- SnGe$_3$Se$_3$Te (space group Pm), +2.25% shear strain between [010] and [100]: HSE06@PBE calculated band gap 0.88 eV
- lanthanum chromate(V) (space group I4$_1$/a): PBEsol magnetic moment 0.17 Bohr magnetons per atom
- MnCr$_3$O$_8$ (space group Cm): PET-OMat-S (machine-learned potential) (remark: without LO-TO splitting) highest-frequency Γ mode without LO–TO splitting 628 cm⁻¹
- PtCs$_2$Te$_2$ (space group Immm): MACE-MPA-0 (machine-learned potential) (remark: without LO-TO splitting) highest-frequency Γ mode without LO–TO splitting 172 cm⁻¹